First-principles data

HgZn2Se3 (Cc), neutral Zn vacancy, site 4a at 0.0 0.42 0.0, Zn-rich by r²SCAN+rVV10 → formation energy without structural relaxation 3.66 eV, change in total magnetic moment 0.0 μB
Cd₃(AsO₄)₂ (P2₁/c), oxygen-site vacancy, crystallographic site 4e, x/a = 0.12, y/b = 0.56, z/c = 0.11 by DD-RSH-CAM (remark: further charges may be stable) → transition level ε(2+/0) measured from the VBM 3.47 eV, transition level ε(2+/0) measured down from the CBM 1.87 eV
Cd₂ZnS₃ (Imm2), (100) face, Cd₂ZnS₃-terminated, with Cd₂ZnS₃ beneath, from the bulk band edges by DFT (r2SCAN) → E_vac − E_CBM 4.47 eV
rutile MgF₂ (P4₂/mnm), (101) face, F-terminated, with Mg beneath, from the bulk band edges by DFT (r2SCAN) → VBM depth below vacuum 9.39 eV